Mo₂Rh₂Pt₅(100) slab (C2/m, no. 12), 12.4 Å thick; PET-OMat-S (machine-learned potential); surface energy 2.1 J m⁻²
VIr₃ (Pm3̄m, no. 221), Ru substituting for Ir (Ru_Ir), 1 in every 24 substituted; DFT-r2SCAN; substitution energy 0.4 eV
Ti5C4N (R-3m); DFT-HSE06; DOS within ~0.4 eV of E_F 0.155 states/eV per atom
Ca₃RhCu(001) slab (Pmmn, no. 59), 19.4 Å thick; DFT-HSE06 (remark: doubtful: it includes the strain energy of another functional's geometry); surface energy 0.5 J m⁻²